DFT results

| compound | space group | system | theory | remark | defect formation energy [eV] |
|---|---|---|---|---|---|
| Zn<sub>4</sub>STe<sub>3</sub> | Amm2, orthorhombic | neutral Te interstitial (Te<sub>i</sub>), 32-atom cell, from the pure elements | DFT-HSE06 | - | 1.85 |
| GaAl<sub>5</sub>Sb<sub>6</sub> | Pmm2, orthorhombic | neutral Ga antisite on the Sb site (GaSb) (site 1 of 4), 48-atom cell, from the pure elements | DFT-r2SCAN | doubtful | 2.15 |
| Hf<sub>4</sub>C<sub>3</sub>S | R-3m, rhombohedral | neutral Hf vacancy (VHf) (3-fold site), 32-atom cell, from the pure elements | r²SCAN+D3(BJ) | - | 3.14 |
| Sc<sub>2</sub>PbZrO<sub>6</sub> | Pmn2<sub>1</sub>, orthorhombic | neutral Pb vacancy (VPb), 40-atom cell, from the pure elements | r²SCAN+SOC | - | 3.04 |
| CaYPt<sub>4</sub>In<sub>2</sub> | P-6m2, hexagonal | neutral Ca interstitial (Ca<sub>i</sub>), 32-atom cell, from the pure elements | MS1 | doubtful: it includes the strain energy of another functional's geometry | 0.64 |
| HgTeSe<sub>2</sub> | C2/m, monoclinic | neutral Te vacancy (VTe), 36-atom cell, from the pure elements | HSE06+D3(BJ) | doubtful: it includes the strain energy of another functional's geometry | 1.84 |
| Sc<sub>6</sub>InN<sub>7</sub> | R-3, rhombohedral | neutral N vacancy (VN) (next to 1 In and 5 Sc), 28-atom cell, from the pure elements | rSCAN | doubtful: it includes the strain energy of another functional's geometry | 3.38 |
| potassium hexachloroniobate(IV) | P-3m1, trigonal | neutral H interstitial (H<sub>i</sub>), 27-atom cell, from the pure elements | DFT (LDA) | doubtful: it includes the strain energy of another functional's geometry | 0.23 |
| CoNi<sub>7</sub> | Fm-3m, cubic | neutral Ni vacancy (VNi) (next to 2 Co and 10 Ni), 32-atom cell, Ni-rich | DFT-PBEsol | - | 1.77 |
| Ba<sub>5</sub>Bi<sub>3</sub>O | Fmmm, orthorhombic | neutral Ba vacancy (VBa) (12-fold site), 36-atom cell, from the pure elements | vdW-DF2 | doubtful: it includes the strain energy of another functional's geometry | 2.51 |
| In<sub>5</sub>Ga<sub>3</sub>As<sub>8</sub> | Pm, monoclinic | neutral Ga antisite on the In site (GaIn) (site 2 of 5), 32-atom cell, from the pure elements | WC | doubtful: it includes the strain energy of another functional's geometry | -0.21 |
| Mn<sub>4</sub>RhCo<sub>3</sub> | I4/mmm, tetragonal | neutral Co vacancy (VCo) (site 1 of 2), 32-atom cell, from the pure elements | DFT-r2SCAN | - | 1.49 |
| Mg<sub>2</sub>Pt<sub>4</sub>AlSi<sub>3</sub> | P-4m2, tetragonal | neutral Pt antisite on the Si site (PtSi) (8-fold site), 40-atom cell, from the pure elements | DFT-r2SCAN | - | -1.06 |
| Cs<sub>2</sub>LiTlCl<sub>6</sub> | Fm-3m, cubic | neutral Cs vacancy (VCs), 30-atom cell, from the pure elements | rMS-RPBEl | doubtful: it includes the strain energy of another functional's geometry | 5.50 |
| HfTaSe3Te | P3m1 | neutral Se vacancy (site 3 of 3), 24-atom cell, from the pure elements | BEEF-vdW | doubtful: it includes the strain energy of another functional's geometry | 3.16 |
| MnSe2O5 | C2/c | neutral Se interstitial, 32-atom cell, from the pure elements | DFT-HSE06 | - | 3.08 |